r2SCAN predicts that Ga$_2$CuBa$_2$ in C2/m, monoclinic has an orbital-resolved DOS at E$_F$ for Ba 5d (eV⁻¹ per Ba atom) of 0.58, an orbital-resolved DOS at E$_F$ for Cu 3d (eV⁻¹ per Cu atom) of 0.12, an orbital-resolved DOS at E$_F$ for Ga 4s (eV⁻¹ per Ga atom) of 0.040 and an orbital-resolved DOS at E$_F$ for Ga 4p (eV⁻¹ per Ga atom) of 0.68.
r2SCAN predicts that KGdW2O8 in C2/c has a max. atomic-sphere spin moment m$_s$ of 6.87 Bohr magnetons.
r2SCAN predicts that Hf2Rh5Ge in Pbam has a closest Rh–Ge contact distance of 2.55 Å and a closest Hf–Rh contact distance of 2.70 Å.
r²SCAN+rVV10 predicts that ZnK6P5 in No. 59 has a density of electronic states at ε$_F$ of 0.13 per eV per atom.